First-principles data

Q: What does WC give for Ge2MoSi2W (No. 65)?
A: The formation energy is -0.3 eV per atom.

Task: estimate the PET-OMAD-S (machine-learned potential) result for AuCd-type NbPt (remark: without LO-TO splitting).
Answer: highest zone-center phonon frequency 208 cm⁻¹

Task: estimate the DFT (r2SCAN) result for Au2CuIn2Pd (No. 115).
Answer: density of states within about 0.2 eV of the Fermi level 0.333 states/eV per atom

Q: What does PBEsol on HSE06 bands + spin-orbit coupling give for CdMgO2 (No. 160)?
A: The electron mobility at 300 K (mean over directions) is 183.7 cm²/(V s), the electron mobility at 300 K (in the basal plane) is 170.4 cm²/(V s) and the electron mobility at 300 K (along c) is 210.2 cm²/(V s).